Crystal	Space group	Method	Result	observed
triclinic TiP2Se3S3	P1, No. 1	DFT-r2SCAN	energy of formation -0.60 eV per atom	-
CsBaCo2O6	P4/nmm	DFT-r2SCAN	volume 13.0 Å³ per atom	-
monoclinic LaO(OH)	P21, No. 4	DFT-r2SCAN	density 5.37 g/cm³; energy above competing phases -29 meV/atom; cohesive energy 5.77 eV/atom	LaO(OH) (monoclinic, P21/m): density 5360 kg/m³
cubic KFeCr4Se8	F-43m, No. 216	DFT-r2SCAN	energy of formation -0.71 eV per atom	-
cubic GdMg3	Fm-3m, No. 225	DFT-PBE	density 3.84 g/cm³; energy above competing phases -20 meV/atom; cohesive energy 2.14 eV/atom; states at Fermi level 0.58 per eV per atom	-
cubic Cs2PdCl6	Fm-3m, No. 225	HSEsol	theoretical band gap 2.71 eV	-
hexagonal Co6NiPd	P63/mmc, No. 194	DFT-r2SCAN	density 9.51 g/cm³; energy above competing phases 47 meV/atom; cohesive energy 4.61 eV/atom; states at Fermi level 0.56 per eV per atom	-
cubic double perovskite Ba2MgWO6	-	DFT-HSE06	energy of formation -2.79 eV per atom	-